formula  space group  method  D_calc [g/cm³]  decomposition energy ΔEd (compound minus competing phases) [meV atom⁻¹]  atomisation energy per atom [eV per atom]
tetragonal CsHgBrCl2  I4/mcm, no. 140  r2SCAN+rVV10  5.05  9  2.51